Computed values

| formula | symmetry | case | method | remark | surface energy γ [J/m^2] |
|---|---|---|---|---|---|
| Ca3Ni2Sn4 | C2/m | (010) surface, 9.1 Å film | MACE-MPA-0 (machine-learned potential) | - | 0.75 |
| FrLi2As (francium lithium arsenide) | Pmmn | (010) surface, 17.6 Å thick layer | TM | doubtful: it includes the strain energy of another functional's geometry | 0.41 |
| AgCu | P4/nmm | (100) surface, 8.5 Å film | HSE06 | doubtful: it includes the strain energy of another functional's geometry | 1.09 |
| LiScSi2O6 | C2/c | (001) surface, 10.1 Å thick layer | MACE-MPA-0 (machine-learned potential) | - | 1.25 |
| La-Ag-Pb compound LaAgPb | P6_3mc | (11-20) surface, 7.3 Å thick layer | r2SCAN+SOC | doubtful: it includes the strain energy of another functional's geometry | 1.01 |
| Hf4CN3 | P4/mmm | (110) surface, 4.5 Å film | HSE06 | doubtful: it includes the strain energy of another functional's geometry | 1.76 |
| Ca4Pd2N (calcium palladium nitride) | I4/mmm | (100) surface, 11.7 Å thick layer | r2SCAN | doubtful: it includes the strain energy of another functional's geometry | 0.66 |
| Pt-Pd-Cu compound Pt2PdCu3 | P4/mmm | (110) surface, 3.9 Å thick layer | EAM (force field) | - | 2.24 |